Compound, Method, Remark, Result
amorphous Ge41As20Sb8Te31, r2SCAN+rVV10, a learned potential made the glass; this method failed its lab check; its conductivities tend to be low, κAF(300 K) 0.172 W m-1 K-1; thermal diffusivity at 300 K 0.125 mm²/s
"Se-Te-Ge-As glass (28 at.% Te, 22 at.% Ge and 19 at.% As, balance Se)", r2SCAN+rVV10, a learned potential made the glass; this method failed its lab check; its conductivities tend to be low, κAF(300 K) 0.134 W m-1 K-1; thermal diffusivity at 300 K 0.105 mm²/s
"B0.882N0.118:H glass (24 at.% H, density 1.426 g/cm³)", r2SCAN+rVV10, a learned potential made the glass, Young's modulus 81.194 GPa; mean coordination number 5.275; average bond length d_avg 1.745 Å; formation energy E_f -0.090 eV/atom; p -1.278 GPa
"HfAlON glass (28.2 at.% Hf, 12.1 at.% Al, 29.8 at.% O and 29.8 at.% N)", r2SCAN+rVV10, a learned potential made the glass; this method failed its lab check; its conductivities tend to be low, vibrational thermal conductivity at 600 K in the Allen–Feldman model 0.941 W m-1 K-1
"SiLaON glass (25.2 at.% Si, 13 at.% La, 45.8 at.% O and 16.1 at.% N)", r2SCAN+rVV10, a learned potential made the glass; this method failed its lab check; its conductivities tend to be low, κAF(300 K) 0.683 W m-1 K-1; thermal diffusivity at 300 K 0.347 mm²/s
"B0.554N0.446:H glass (8 at.% H, density 2.849 g/cm³)", r2SCAN+rVV10, a learned potential made the glass; this method failed its lab check; its conductivities tend to be low, vibrational thermal conductivity at 100 K in the Allen–Feldman model 0.466 W m-1 K-1; vibrational thermal conductivity at 150 K in the Allen–Feldman model 0.881 W m-1 K-1; vibrational thermal conductivity at 200 K in the Allen–Feldman model 1.30 W m-1 K-1; vibrational thermal conductivity at 250 K in the Allen–Feldman model 1.68 W m-1 K-1; vibrational thermal conductivity at 400 K in the Allen–Feldman model 2.47 W m-1 K-1; vibrational thermal conductivity at 500 K in the Allen–Feldman model 2.78 W m-1 K-1
gallium zinc oxide glass (Ga0.65Zn0.35O1.325), r2SCAN+rVV10, a learned potential made the glass; this method failed its lab check; its conductivities tend to be low, vibrational thermal conductivity at 600 K in the Allen–Feldman model 0.935 W m-1 K-1
"Se-Ge-Te glass (28 at.% Ge and 17 at.% Te, balance Se)", r2SCAN+rVV10, a learned potential made the glass, Born effective charge averaged over Ge atoms 2.38 e; Born effective charge averaged over Se atoms -1.25 e; Born effective charge averaged over Te atoms 0.05 e
"Si0.506C0.494:H glass (17 at.% H, density 1.916 g/cm³)", r2SCAN+rVV10, a learned potential made the glass; this method failed its lab check; its conductivities tend to be low, vibrational thermal conductivity at 100 K in the Allen–Feldman model 0.335 W m-1 K-1; vibrational thermal conductivity at 150 K in the Allen–Feldman model 0.501 W m-1 K-1; vibrational thermal conductivity at 200 K in the Allen–Feldman model 0.620 W m-1 K-1; vibrational thermal conductivity at 250 K in the Allen–Feldman model 0.703 W m-1 K-1; vibrational thermal conductivity at 400 K in the Allen–Feldman model 0.839 W m-1 K-1; vibrational thermal conductivity at 500 K in the Allen–Feldman model 0.882 W m-1 K-1
"As-Se-Te-S glass (19 at.% Se, 19 at.% Te and 16 at.% S, balance As)", r2SCAN+rVV10, a learned potential made the glass, mass per unit volume 4.466 g cm⁻³; Young's modulus 16.501 GPa; mean coordination number 2.470; average bond length d_avg 2.466 Å; formation energy E_f 0.018 eV/atom
"SiZrAlON glass (29.4 at.% Si, 8.6 at.% Zr, 2.9 at.% Al, 16.5 at.% O and 42.6 at.% N)", r2SCAN+rVV10, a learned potential made the glass; this method failed its lab check; its conductivities tend to be low, κAF(300 K) 1.04 W m-1 K-1; thermal diffusivity at 300 K 0.494 mm²/s
"ZrMgLaON glass (24.7 at.% Zr, 12.5 at.% Mg, 6.1 at.% La, 28.4 at.% O and 28.4 at.% N)", r2SCAN+rVV10, a learned potential made the glass, "vibrational specific heat (harmonic, T = 500 K) 0.528 J/(g K); vibrational specific heat (harmonic, T = 600 K) 0.545 J/(g K)"